Compound	Space group	Method	Result	experiment
elpasolite ScKRb2F6	-	hybrid DFT (HSE06)	theoretical lowest direct bandgap 8.79 eV	-
LaSbSiO6	#149	hybrid DFT (HSE06)	theoretical lowest direct bandgap 5.97 eV	-
TaReS2I2	Imm2	r²SCAN+rVV10	theoretical lowest direct bandgap 0.27 eV	-
Mn2(SO4)(OH)2	C2/c	r²SCAN+U+rVV10	theoretical lowest direct bandgap 3.76 eV	-
ilmenite-type BiNaO3	-	hybrid DFT (HSE06)	theoretical lowest direct bandgap 2.74 eV; theoretical E_gap with SO coupling 2.68 eV	band gap = 2.6 eV
RbIBr2	Pnma	hybrid DFT (HSE06)	theoretical lowest direct bandgap 3.05 eV	-
LuAlWO6	P312	hybrid DFT (HSE06)	theoretical lowest direct bandgap 4.74 eV; crystal density 7.76 g/cm³	-
Ba2SiO4	#164	DFT (PBE)	theoretical lowest direct bandgap 3.91 eV	-